First-principles data

Compound & Space group & System & Functional & Remark & Result \\
\hline
CdPbHg$_4$Se$_2$Te$_4$ & C2 & - & MACE-MPA-0+D3(BJ) (machine-learned potential) & doubtful: it relaxed to a cell whose proportions differ from the given one's by over 8% & shear modulus (Hill average) 10.73 GPa; Young's modulus (Hill average) 27.75 GPa; Poisson's ratio (Hill average) 0.293; longitudinal speed of sound in a polycrystal 2.103 km/s; transverse speed of sound in a polycrystal 1.139 km/s; elastic Debye temperature 121.8 K \\
CaSr$_3$Pd & I4mm & - & r2SCAN & - & elastic constant C33 23.68 GPa; elastic constant C44 10.29 GPa; Poisson's ratio (Hill average) 0.236; longitudinal speed of sound in a polycrystal 3.211 km/s; transverse speed of sound in a polycrystal 1.888 km/s; elastic Debye temperature 176.5 K \\
C$_{32}$H$_{34}$N$_2$O$_2$Te$_2$ & P$\bar{1}$ & - & HSE06+D3(BJ) & - & mean electron mass 2.46 m_e \\
VPtS$_3$Se & P3m1 & spins alternating (0001) planes & r2SCAN+D3(BJ) & - & volume 19.2 Å³/atom \\